DFT results

We ran DFT-PBEsol on Sr2PtSO6 [C2/m, no. 12] and found that its bulk modulus is 70 GPa. When InGa5P6 [Cm] is calculated with MACE-MPA-0+D3(BJ) (machine-learned potential), the bulk modulus is 84 GPa.